Relaxed structures from a DFT study of interstitial O near the interface of amorphous HfO2 on amorphous In3GaZn2O8

They can include metastable forms and reference structures, such as a clean host or a free molecule. Learned potentials proposed many of the starting structures, and made any amorphous part.

A periodic cell (Ga10Hf40In30O161Zn20, charge -2), relaxed in r2SCAN:
261
Lattice="11 0 0 0 11 0 0 0 26.6804" pbc="T T T"
O 7.838 0.91 -0.001
O 4.117 5.809 0.249
In 1.786 9.243 0.162
O 5.166 10.916 0.507
O 5.331 3.652 0.616
Ga 0.915 4.043 0.722
O 3.51 8.286 0.764
In 9.585 1.825 0.904
Zn 5.27 1.785 0.983
O 10.582 5.369 0.962
O 0.543 7.707 1.038
O 7.048 5.444 1.624
O 8.984 7.355 1.649
Zn 6.993 7.486 1.557
O 7.464 9.586 1.564
In 9.689 9.41 1.787
In 1.921 0.92 1.936
O 0.593 2.57 1.878
O 0.764 10.146 1.876
O 1.98 4.964 2.042
In 4.841 9.491 1.993
In 3.704 6.465 2.129
Zn 7.249 0.351 2.349
O 3.587 2.114 2.39
Zn 5.885 4.064 2.42
In 8.947 5.262 2.384
Ga 0.785 6.412 2.37
O 9.281 0.407 2.48
O 6.394 2.151 2.688
O 9.159 3.187 2.768
O 5.379 7.607 2.833
O 3.154 10.416 2.991
Zn 3.075 3.729 3.299
O 2.152 7.282 3.315
O 4.609 5.002 3.547
O 5.807 10.62 3.602
O 10.599 5.888 3.694
In 1.613 9.205 3.718
Zn 4.37 0.926 3.761
In 0.032 3.391 3.935
O 10.348 9.089 3.913
Zn 7.793 2.407 3.984
O 0.718 1.294 4.248
O 7.992 5.629 4.299
In 10.011 0.124 4.518
In 5.821 6.529 4.662
In 9.313 7.371 4.667
O 1.909 3.796 4.865
O 7.337 8.051 4.927
O 8.067 0.641 4.968
O 3.584 1.353 5.443
In 6.676 9.895 5.355
O 9.862 3.652 5.649
O 7.123 3.062 5.71
O 3.913 6.861 5.78
O 1.914 9.144 5.806
Ga 8.148 4.623 5.864
In 1.611 1.379 6.171
In 2.661 5.217 6.199
O 6.344 5.444 6.362
O 4.79 9.675 6.415
O 10.771 0.089 6.525
O 9.934 7.974 6.557
Ga 3.426 8.413 6.61
Zn 5.532 3.554 6.85
Ga 4.287 0.409 6.856
In 7.677 1.397 6.963
Zn 0.362 9.213 6.955
O 7.516 10.328 7.229
O 5.61 1.538 7.418
O 1.051 5.555 7.435
O 3.839 4.152 7.499
O 8.84 5.339 7.454
In 10.594 4.012 7.671
O 2.745 0.377 7.837
O 0.893 2.331 7.925
Ga 9.144 7.098 7.92
O 9.111 2.313 8.096
Zn 6.463 6.022 8.148
O 2.991 8.083 8.43
In 10.388 0.591 8.558
O 7.548 7.574 8.745
O 6.379 4.03 8.798
O 0.563 9.744 8.872
Zn 1.417 6.695 8.963
In 7.063 9.699 9.121
O 10.402 7.025 9.268
Zn 5.447 1.31 9.421
Zn 2.136 2.042 9.376
In 2.68 9.952 9.446
In 4.367 4.429 9.54
O 4.957 10.389 9.599
O 7.312 1.138 9.731
O 5.344 6.381 9.749
O 9.111 10.027 9.734
In 8.054 3.322 9.76
O 10.056 4.246 9.799
O 4.018 2.432 9.905
O 2.688 5.621 10.167
Ga 10.541 8.783 10.259
O 10.471 1.232 10.511
In 3.745 7.351 10.643
O 2.308 0.517 10.732
O 1.302 7.877 10.734
Ga 9.791 5.914 10.77
In 6.99 7.059 11.046
O 6.617 9.088 11.149
O 1.66 3.007 11.166
O 7.996 5.258 11.16
In 8.601 0.555 11.275
O 9.153 7.662 11.322
O 3.494 9.158 11.538
In 10.627 3.054 11.643
Ga 5.121 10.125 11.579
O 8.509 2.689 11.775
Zn 0.779 0.377 11.862
In 3.56 1.946 11.954
O 10.828 9.678 12.046
O 4.048 4.081 12.084
In 2.045 4.844 12.063
O 5.421 0.896 12.229
O 10.869 5.257 12.155
O 5.237 6.822 12.448
In 1.355 8.322 12.777
Zn 8.079 4.232 12.908
O 10.769 1.47 13.147
In 9.121 8.777 13.103
O 8.078 10.674 13.051
Ga 4.971 5.16 13.213
O 2.239 6.462 13.417
O 2.577 0.975 13.549
O 5.175 9.842 13.627
O 6.402 4.179 13.759
O 1.178 3.859 13.894
O 10.672 7.551 13.906
O 7.656 7.637 13.981
Zn 5.794 8.019 13.964
Hf 6.329 0.419 14.213
Zn 3.367 10.363 14.349
O 9.267 4.595 14.379
Hf 0.06 5.627 14.364
O 2.252 8.772 14.642
Zn 9.74 0.686 14.706
Hf 1.141 2.008 14.684
O 5.2 1.963 15.044
O 4.308 5.323 14.957
O 8.022 0.466 15.408
Hf 3.073 6.968 15.368
O 0.436 10.903 15.352
Zn 8.282 6.754 15.54
O 10.405 2.399 15.682
Hf 5.81 3.941 15.736
O 4.848 7.975 15.666
O 1.498 5.79 15.917
O 5.757 10.748 16.111
O 2.434 2.418 16.188
O 10.004 5.997 16.219
O 7.479 2.855 16.346
O 3.059 10.755 16.285
Hf 9.263 3.904 16.398
O 6.925 5.5 16.352
Hf 1.33 9.732 16.678
Hf 4.295 1.258 16.796
O 7.609 7.992 17.006
O 2.395 7.839 17.216
Hf 5.759 8.955 17.193
Hf 7.757 0.984 17.333
O 4.638 3.443 17.295
O 10.746 8.321 17.372
O 0.088 4.133 17.588
Hf 0.615 6.457 17.671
O 9.438 10.73 17.654
Hf 1.967 3.354 17.882
O 5.876 1.295 18.234
O 8.607 4.695 18.176
O 9.192 2.116 18.266
Hf 7.052 6.044 18.332
Hf 8.994 8.849 18.329
O 5.284 7.404 18.43
O 1.241 10.698 18.449
O 4.463 9.906 18.533
O 7.178 10.072 18.502
O 3.313 1.917 18.626
O 2.169 5.188 18.729
O 0.839 2.162 19.089
Hf 10.441 0.597 19.231
O 5.965 4.816 19.308
Hf 5.19 3.012 19.413
Hf 10.01 3.727 19.432
O 10.655 5.914 19.486
O 8.307 7.226 19.47
Hf 3.642 8.175 19.488
O 1.514 7.743 19.738
Hf 2.464 0.688 20.047
O 10.002 9.506 19.967
Hf 5.871 10.731 20.046
O 6.826 2.389 20.351
Hf 1.512 5.797 20.645
O 4.473 1.068 20.671
O 9.773 1.989 20.727
O 8.663 4.553 20.715
O 3.632 6.58 20.726
O 2.687 9.752 20.738
O 5.042 9.052 20.93
O 0.597 0.209 20.982
O 0.448 4.029 21.007
O 4.284 3.718 21.141
Hf 9.246 6.392 21.157
Hf 0.686 9.1 21.189
O 7.3 10.625 21.383
O 2.255 1.971 21.621
O 0.078 7.016 21.838
Hf 7.444 3.41 21.916
Hf 0.295 2.17 22.069
O 7.932 7.614 22.077
Hf 4.361 5.459 22.316
O 6.39 5.127 22.416
O 2.207 5.601 22.537
Hf 4.085 2.147 22.642
Hf 3.901 9.127 22.693
Hf 8.153 9.523 22.722
O 1.95 8.577 22.81
O 10.164 9.393 22.773
O 6.15 2.227 22.995
O 4.211 0.04 23.075
O 8.877 5.444 23.095
O 8.718 2.679 23.339
O 4.917 7.358 23.306
O 0.448 0.704 23.677
O 4.034 3.993 23.691
O 0.315 3.269 23.791
Hf 7.234 6.535 23.823
Hf 1.273 6.871 23.812
O 2.913 1.703 24.329
O 8.576 10.922 24.273
O 7.421 8.517 24.357
Hf 9.587 4.194 24.595
Hf 7.213 1.697 24.716
Hf 10.437 10.271 24.689
O 6.165 10.864 24.788
O 10.906 5.885 24.935
O 2.774 6.504 24.936
O 3.777 9.233 24.874
O 5.748 5.685 25.069
Hf 4.174 0.27 25.229
Hf 1.112 1.923 25.213
O 0.537 8.51 25.2
O 5.204 2.131 25.415
O 7.931 3.44 25.601
O 8.419 6.104 25.567
Hf 4.47 7.374 25.612
Hf 4.132 4.119 25.737
Hf 7.268 9.822 26.12
O 10.836 0.566 26.204
O 10.576 3.164 26.209
O 2.255 3.48 26.236
O 9.305 9.129 26.269
Hf 10.072 7.099 26.377
O 2.428 0.321 26.513
Zn 6.924 4.844 26.478
O 6.089 8.195 26.604

A periodic cell (Ga10Hf40In30O161Zn20, charge -1, net moment 1 μB), relaxed in r2SCAN:
261
Lattice="11 0 0 0 11 0 0 0 26.6804" pbc="T T T"
In 1.766 9.273 0.19
O 4.247 5.87 0.306
O 5.231 3.739 0.536
O 5.134 10.95 0.507
Ga 0.898 4.071 0.718
O 3.499 8.306 0.743
In 9.604 1.844 0.928
O 10.56 5.384 0.941
Zn 5.17 1.833 0.994
O 0.516 7.74 1.061
Zn 6.975 7.498 1.541
O 7.449 9.612 1.525
O 7.053 5.442 1.573
O 8.956 7.364 1.611
In 9.66 9.414 1.784
In 1.91 0.948 1.943
O 0.609 2.603 1.889
O 0.731 10.188 1.866
O 1.992 5.026 1.981
In 4.837 9.523 1.989
In 3.689 6.521 2.155
Zn 7.232 0.392 2.285
O 3.607 2.127 2.391
Zn 5.906 4.105 2.391
In 8.94 5.273 2.385
Ga 0.773 6.432 2.379
O 9.26 0.416 2.47
O 6.452 2.224 2.54
O 9.169 3.199 2.771
O 5.384 7.647 2.818
O 3.127 10.427 2.963
Zn 3.077 3.773 3.257
O 2.127 7.324 3.317
O 4.629 5.027 3.5
O 5.79 10.695 3.565
O 10.571 5.922 3.682
In 1.553 9.242 3.692
Zn 4.279 0.897 3.812
O 10.302 9.101 3.895
Zn 7.758 2.432 3.963
In 0.031 3.38 3.968
O 0.703 1.279 4.261
O 7.964 5.636 4.293
In 9.964 0.135 4.51
In 5.81 6.557 4.667
In 9.287 7.382 4.675
O 1.904 3.911 4.772
O 8.025 0.678 4.948
O 7.32 8.089 4.88
In 6.651 9.929 5.323
O 3.521 1.34 5.484
O 9.838 3.65 5.647
O 7.085 3.091 5.69
O 3.871 6.9 5.693
O 1.871 9.283 5.758
Ga 8.13 4.637 5.874
In 1.56 1.176 6.216
In 2.635 5.25 6.186
O 6.339 5.495 6.377
O 4.766 9.695 6.358
O 10.684 0.041 6.519
Ga 3.373 8.456 6.527
O 9.923 7.934 6.567
Ga 4.273 0.406 6.893
Zn 5.518 3.586 6.862
In 7.646 1.415 6.955
Zn 0.344 9.174 6.971
O 7.48 10.342 7.208
O 5.583 1.564 7.413
O 3.835 4.217 7.49
O 8.84 5.3 7.474
O 1.042 5.525 7.452
In 10.605 3.975 7.668
O 2.745 0.305 7.893
O 0.87 2.255 7.921
Ga 9.152 7.049 7.94
O 9.091 2.317 8.085
Zn 6.367 6.058 8.177
O 2.86 8.086 8.271
In 10.332 0.571 8.558
O 6.34 4.07 8.808
O 7.543 7.55 8.751
O 0.513 9.753 8.861
Zn 1.48 6.715 8.951
In 7.036 9.675 9.096
Zn 2.147 1.929 9.348
O 10.426 7.011 9.282
Zn 5.427 1.308 9.419
In 4.314 4.451 9.542
In 2.655 9.8 9.506
O 4.981 10.375 9.594
O 7.295 1.179 9.707
In 8.029 3.344 9.743
O 9.067 10.017 9.729
O 10.06 4.229 9.8
O 5.273 6.423 9.819
O 3.995 2.434 9.889
O 2.648 5.628 10.222
Ga 10.523 8.787 10.248
O 10.442 1.194 10.514
O 2.32 0.447 10.735
O 1.346 7.995 10.706
Ga 9.806 5.897 10.771
In 7.008 7.055 11.002
In 3.745 7.192 11.081
O 1.655 2.95 11.187
O 8.008 5.25 11.158
O 6.659 9.089 11.171
In 8.545 0.549 11.254
O 9.168 7.649 11.326
In 10.608 3.023 11.594
O 3.55 9.149 11.582
Ga 5.156 10.119 11.564
Zn 0.771 0.374 11.846
O 8.496 2.681 11.762
In 3.561 1.913 11.933
O 4.053 4.065 12.092
In 2.028 4.78 12.103
O 10.807 9.681 12.065
O 5.435 0.884 12.23
O 10.87 5.237 12.173
O 5.38 6.765 12.53
In 1.34 8.334 12.779
Zn 8.046 4.203 12.892
O 10.799 1.488 13.147
In 9.128 8.783 13.094
O 8.085 10.694 13.056
O 2.572 6.575 13.187
Ga 4.974 5.107 13.256
O 2.595 0.98 13.562
O 5.203 9.843 13.662
O 6.395 4.107 13.791
O 1.205 3.904 13.944
O 10.704 7.499 13.871
Zn 5.857 8.035 13.991
O 7.712 7.684 14.055
Hf 6.347 0.418 14.219
Zn 3.376 10.356 14.33
O 9.201 4.57 14.4
Hf 10.968 5.579 14.37
Zn 9.754 0.696 14.675
Hf 1.158 2.01 14.686
O 2.237 8.764 14.655
O 4.304 5.295 14.992
O 5.191 1.935 15.075
Hf 3.116 6.984 15.345
O 8.052 0.449 15.408
O 0.455 10.917 15.364
Zn 8.275 6.727 15.575
O 10.413 2.407 15.67
O 4.877 7.971 15.674
Hf 5.806 3.906 15.764
O 1.473 5.885 15.825
O 2.441 2.389 16.209
O 9.984 5.957 16.241
O 5.815 10.752 16.157
O 3.087 10.723 16.279
O 7.468 2.816 16.376
Hf 9.244 3.865 16.424
O 6.927 5.466 16.374
Hf 1.345 9.723 16.666
Hf 4.312 1.216 16.825
O 7.618 7.959 17.039
O 2.454 7.824 17.246
Hf 5.783 8.943 17.208
Hf 7.766 0.934 17.331
O 4.638 3.414 17.328
O 10.771 8.293 17.366
O 0.112 4.119 17.584
Hf 0.634 6.429 17.65
O 9.454 10.695 17.664
Hf 1.988 3.322 17.899
O 8.61 4.662 18.204
O 5.902 1.274 18.28
O 9.21 2.089 18.26
Hf 7.056 6.027 18.347
Hf 9.02 8.814 18.338
O 5.29 7.391 18.436
O 4.465 9.905 18.53
O 7.198 10.039 18.52
O 1.262 10.671 18.455
O 3.327 1.884 18.645
O 2.175 5.185 18.705
O 0.851 2.134 19.096
Hf 10.455 0.569 19.234
O 5.971 4.804 19.333
Hf 5.206 2.996 19.424
Hf 10.024 3.697 19.433
Hf 3.616 8.158 19.428
O 10.664 5.893 19.489
O 8.322 7.195 19.484
O 1.498 7.728 19.738
O 10.009 9.474 19.986
Hf 5.887 10.718 20.046
Hf 2.473 0.655 20.05
O 6.818 2.395 20.427
Hf 1.517 5.783 20.634
O 4.484 1.05 20.688
O 9.79 1.959 20.727
O 8.691 4.514 20.738
O 3.625 6.575 20.689
O 2.7 9.717 20.752
O 5.061 9.044 20.914
O 0.611 0.179 20.988
O 0.471 4.005 21.003
O 4.266 3.71 21.123
Hf 9.274 6.362 21.152
Hf 0.692 9.069 21.206
O 7.319 10.641 21.384
O 2.261 1.945 21.626
O 0.095 6.983 21.868
Hf 7.449 3.43 21.956
Hf 0.307 2.151 22.065
O 7.982 7.614 22.08
Hf 4.375 5.472 22.263
O 6.396 5.159 22.395
O 2.232 5.592 22.525
Hf 4.089 2.146 22.614
Hf 3.906 9.137 22.637
Hf 8.182 9.53 22.7
O 1.97 8.534 22.824
O 10.194 9.391 22.787
O 4.22 0.039 23.083
O 6.132 2.272 23.105
O 8.867 5.411 23.092
O 4.863 7.375 23.289
O 8.737 2.656 23.362
O 4.043 4.008 23.647
O 0.498 0.694 23.686
O 0.33 3.261 23.787
Hf 7.249 6.56 23.798
Hf 1.35 6.83 23.837
O 7.362 8.565 24.312
O 8.589 10.92 24.273
O 2.982 1.734 24.355
Hf 9.621 4.202 24.59
Hf 7.295 1.725 24.742
Hf 10.463 10.263 24.689
O 6.157 10.962 24.82
O 10.932 5.887 24.923
O 3.748 9.244 24.877
O 5.752 5.737 25.031
O 2.853 6.294 24.984
Hf 4.163 0.249 25.234
Hf 1.129 1.919 25.221
O 0.578 8.498 25.212
O 8.428 6.166 25.529
O 5.209 2.252 25.584
O 7.951 3.488 25.607
Hf 4.492 7.425 25.602
Hf 4.015 4.28 25.652
Hf 7.286 9.848 26.092
O 10.843 0.571 26.198
O 10.586 3.154 26.206
O 2.227 3.517 26.216
O 9.311 9.134 26.238
Zn 6.933 4.918 26.415
Hf 10.081 7.113 26.37
O 2.42 0.354 26.511
O 6.095 8.221 26.572
O 7.875 0.924 26.666

A periodic cell (Ga10Hf40In30O161Zn20), relaxed in r2SCAN:
261
Lattice="11 0 0 0 11 0 0 0 26.6804" pbc="T T T"
O 5.28 3.309 0.048
O 4.327 5.805 0.317
In 1.739 9.283 0.275
O 5.105 10.927 0.49
Ga 0.902 4.101 0.739
O 3.488 8.287 0.728
O 10.519 5.387 0.893
In 9.654 1.892 0.976
Zn 5.014 1.737 1.122
O 0.424 7.791 1.114
O 7.042 5.362 1.394
Zn 6.929 7.42 1.44
O 7.426 9.653 1.483
O 8.888 7.356 1.599
In 9.626 9.405 1.792
O 0.59 2.656 1.939
O 0.71 10.213 1.914
Zn 5.778 4.064 2.022
O 1.961 5.064 1.99
In 4.845 9.5 2
In 1.829 0.968 2.116
In 3.66 6.516 2.122
Zn 7.244 0.407 2.322
In 8.88 5.257 2.344
Ga 0.735 6.457 2.392
O 9.262 0.415 2.474
O 3.55 2.126 2.458
O 6.42 2.232 2.481
O 9.135 3.199 2.776
O 5.394 7.61 2.762
O 3.122 10.402 2.973
Zn 3.078 3.806 3.317
O 2.111 7.337 3.299
O 4.663 4.983 3.35
O 5.783 10.687 3.559
O 10.526 5.898 3.66
In 1.528 9.233 3.73
Zn 4.262 0.849 3.863
Zn 7.665 2.478 3.946
O 10.268 9.095 3.898
In 10.999 3.435 3.99
O 0.706 1.276 4.245
O 7.928 5.621 4.258
In 9.937 0.147 4.514
In 5.801 6.51 4.614
In 9.248 7.373 4.67
O 1.881 3.935 4.796
O 7.989 0.691 4.925
O 7.283 8.076 4.861
In 6.645 9.917 5.335
O 3.503 1.346 5.505
O 7.059 3.096 5.693
O 9.811 3.659 5.658
O 3.856 6.89 5.656
O 1.86 9.271 5.778
Ga 8.1 4.646 5.871
In 1.544 1.181 6.229
In 2.616 5.263 6.228
O 4.75 9.701 6.348
O 6.317 5.5 6.362
O 10.672 0.051 6.508
Ga 3.375 8.441 6.525
O 9.901 7.934 6.556
Ga 4.258 0.404 6.916
In 7.634 1.423 6.946
Zn 5.5 3.586 6.882
Zn 0.32 9.172 6.975
O 7.482 10.348 7.206
O 5.573 1.564 7.418
O 3.823 4.227 7.512
O 8.817 5.312 7.467
O 1.014 5.538 7.47
In 10.582 3.983 7.679
O 2.725 0.305 7.901
O 0.856 2.264 7.925
Ga 9.142 7.056 7.943
O 9.077 2.321 8.085
Zn 6.356 6.067 8.167
O 2.862 8.081 8.27
In 10.316 0.577 8.56
O 7.532 7.561 8.749
O 6.332 4.08 8.807
O 0.497 9.758 8.855
Zn 1.47 6.726 8.969
In 7.029 9.685 9.099
O 10.414 7.022 9.287
Zn 5.419 1.315 9.428
Zn 2.135 1.936 9.355
In 2.637 9.799 9.511
In 4.311 4.46 9.565
O 4.969 10.379 9.591
O 7.286 1.187 9.709
In 8.016 3.352 9.75
O 9.059 10.027 9.733
O 10.047 4.24 9.802
O 5.271 6.43 9.819
O 3.986 2.441 9.891
O 2.643 5.647 10.236
Ga 10.513 8.797 10.255
O 10.438 1.202 10.516
O 2.314 0.452 10.738
O 1.344 8.02 10.706
Ga 9.8 5.908 10.781
In 7.007 7.066 10.998
In 3.753 7.206 11.084
O 1.654 2.964 11.193
O 8.003 5.26 11.164
O 6.647 9.097 11.174
In 8.539 0.562 11.255
O 9.165 7.662 11.333
In 10.605 3.034 11.59
O 3.546 9.159 11.604
Ga 5.148 10.133 11.563
O 8.493 2.692 11.766
Zn 0.768 0.386 11.852
In 3.556 1.922 11.936
O 4.053 4.08 12.088
In 2.027 4.795 12.113
O 10.807 9.693 12.076
O 5.43 0.893 12.23
O 10.867 5.245 12.182
O 5.384 6.771 12.532
In 1.345 8.349 12.788
Zn 8.051 4.215 12.899
In 9.129 8.799 13.101
O 8.077 10.706 13.051
O 10.807 1.508 13.151
O 2.574 6.594 13.204
Ga 4.984 5.11 13.255
O 2.593 0.995 13.568
O 5.205 9.863 13.686
O 6.394 4.096 13.788
O 10.708 7.51 13.881
O 1.219 3.932 13.962
Zn 5.861 8.051 13.981
O 7.715 7.702 14.063
Hf 6.353 0.432 14.219
Zn 3.376 10.375 14.337
O 9.19 4.606 14.414
Hf 10.97 5.595 14.385
Zn 9.758 0.724 14.668
Hf 1.166 2.034 14.692
O 2.232 8.777 14.684
O 4.312 5.302 14.994
O 5.185 1.935 15.083
Hf 3.132 6.989 15.345
O 8.065 0.44 15.404
O 0.461 10.948 15.38
Zn 8.283 6.716 15.557
O 10.411 2.435 15.661
O 4.887 7.984 15.668
Hf 5.807 3.897 15.762
O 1.481 5.919 15.847
O 2.443 2.391 16.227
O 5.846 10.786 16.193
O 9.989 5.96 16.267
O 3.098 10.738 16.288
O 7.469 2.806 16.377
Hf 9.236 3.873 16.434
O 6.949 5.451 16.367
Hf 1.353 9.742 16.654
Hf 4.333 1.219 16.855
O 7.627 7.947 17.043
Hf 5.799 8.95 17.199
Hf 7.772 0.923 17.326
O 4.651 3.398 17.332
O 2.503 7.837 17.296
O 10.791 8.299 17.369
O 0.119 4.114 17.6
Hf 0.637 6.429 17.667
O 9.464 10.688 17.663
Hf 2.004 3.318 17.916
O 9.226 2.081 18.249
O 8.598 4.647 18.231
O 5.941 1.286 18.342
Hf 7.06 6.038 18.33
Hf 9.029 8.813 18.328
O 5.287 7.413 18.421
O 4.468 9.922 18.524
O 7.209 10.026 18.523
O 1.276 10.664 18.471
O 3.343 1.88 18.67
O 2.173 5.186 18.721
O 0.871 2.127 19.112
Hf 10.463 0.564 19.233
O 5.903 4.877 19.297
Hf 3.566 8.153 19.336
Hf 5.248 3.035 19.449
Hf 10.029 3.671 19.434
O 10.661 5.869 19.506
O 8.333 7.194 19.491
O 1.451 7.711 19.724
O 9.989 9.479 20.002
Hf 5.885 10.706 20.036
Hf 2.475 0.652 20.054
O 6.843 2.592 20.503
Hf 1.506 5.771 20.64
O 4.496 1.047 20.73
O 9.795 1.932 20.709
O 3.594 6.614 20.66
O 2.706 9.696 20.716
O 8.733 4.509 20.761
O 5.09 9.051 20.914
O 0.617 0.177 21.002
O 0.467 3.976 21.043
O 4.212 3.708 21.105
Hf 9.288 6.363 21.129
Hf 0.691 9.069 21.189
O 7.34 10.694 21.368
O 2.239 1.913 21.692
O 0.086 6.978 21.886
Hf 0.252 2.134 22.109
Hf 7.526 3.572 22.068
O 8.061 7.638 22.104
Hf 4.377 5.496 22.188
O 6.393 5.288 22.281
O 2.24 5.635 22.528
Hf 4.005 2.155 22.598
Hf 3.913 9.119 22.579
Hf 8.227 9.565 22.649
O 1.97 8.552 22.811
O 10.246 9.411 22.796
O 6.184 2.12 22.971
O 4.152 0.027 23.106
O 8.786 5.321 23.13
O 8.998 2.61 23.309
O 4.84 7.362 23.276
O 4.017 4.042 23.591
O 0.636 0.684 23.741
O 0.515 3.263 23.82
Hf 7.209 6.637 23.769
Hf 1.366 6.869 23.83
O 6.427 3.14 24.028
O 7.237 8.708 24.228
O 8.657 10.909 24.244
O 3.292 1.861 24.588
Hf 9.821 4.185 24.553
Hf 10.543 10.246 24.701
Hf 7.684 1.699 24.797
O 3.769 9.19 24.843
O 10.919 5.93 24.894
O 6.171 0.298 24.952
O 5.758 5.751 24.991
O 2.829 6.29 25.025
Hf 4.156 0.109 25.239
O 0.606 8.508 25.248
Hf 1.244 1.882 25.303
O 8.362 6.353 25.492
Hf 3.953 4.325 25.603
Hf 4.493 7.388 25.605
O 8.282 3.475 25.724
Hf 7.277 9.889 26.082
O 10.878 0.559 26.214
O 10.733 3.103 26.202
Zn 6.991 4.825 26.23
O 9.289 9.154 26.212
O 2.251 3.535 26.285
Hf 10.029 7.128 26.363
O 2.428 0.319 26.494
O 6.083 8.262 26.53
O 8.016 0.924 26.665
